The 24 Ga atoms in amorphous InGaZnO4 cooled from the melt at 270 K/ps (pristine structure from quench run 4) was studied in r2SCAN (remark: not checked against measurements; a learned potential made the glass), where its mean Ga 1s core-level binding-energy shift in the initial-state approximation for the 12 sites bonded to 4 O, with respect to the mean of all Ga sites equals 0.00 eV and its mean Ga 1s core-level binding-energy shift in the initial-state approximation for the 11 sites bonded to 5 O, with respect to the mean of all Ga sites equals 0.01 eV.